{"formula": "InSSb", "sg": "C2/m, no. 12", "case": "free-standing 2D crystal, layer count 1", "xc": "optB86b-vdW", "remark": "doubtful: it includes the strain energy of another functional's geometry", "formation energy from the elements [eV per atom]": -0.2}
{"formula": "AuCo2Zr2", "sg": "P4/mbm, no. 127", "xc": "HSE06", "remark": "doubtful: it includes the strain energy of another functional's geometry", "formation energy from the elements [eV per atom]": -0.2}
{"formula": "Li2BaSiSTe3", "sg": "Cm", "xc": "HSE06", "remark": "doubtful: it includes the strain energy of another functional's geometry", "formation energy from the elements [eV per atom]": -1.1}
{"formula": "N5TaY4", "sg": "I4, no. 79", "xc": "PBEsol", "formation energy from the elements [eV per atom]": -1.7}
{"formula": "Ti2Pt6CuAg3", "sg": "Cm", "xc": "rVV10", "remark": "doubtful: it includes the strain energy of another functional's geometry", "formation energy from the elements [eV per atom]": -0.4}
{"formula": "Pt6Ni2Al", "sg": "C2/m", "xc": "PBEsol", "formation energy from the elements [eV per atom]": -0.3}
{"formula": "Al2AsP", "sg": "I-42d, no. 122", "xc": "PBEsol", "formation energy from the elements [eV per atom]": -0.5}
{"formula": "Li3Ba2NbN4", "sg": "C2/c", "xc": "LDA", "remark": "doubtful: it includes the strain energy of another functional's geometry", "formation energy from the elements [eV per atom]": -1.3}
{"formula": "ScPd6PbGe", "sg": "P-6", "xc": "HSE06", "formation energy from the elements [eV per atom]": -0.7}
{"formula": "Ag2Br2Cl3Cs3", "sg": "I4/mmm, no. 139", "xc": "PBEsol", "formation energy from the elements [eV per atom]": -1.4}
{"formula": "CuPd2V", "sg": "P4/mmm, no. 123", "xc": "SevenNet-0 (machine-learned potential)", "formation energy from the elements [eV per atom]": -0.2}
{"formula": "K2Se4TlV", "sg": "I-42m, no. 121", "xc": "HSE06", "formation energy from the elements [eV per atom]": -1.0}